* gaseous Co(dmap)2, dmap: 1-dimethylamino-2-propoxo: PBE0-D3(BJ) dipole moment 0.18 D, highest occupied molecular orbital (HOMO) energy -5.16 eV, calculated frontier orbital energy gap 4.95 eV, zero point energy 912.4 kJ/mol, S°(298 K) 550 J/(mol K), calculated harmonic wavenumber of the strongest IR absorption band 3016 cm-1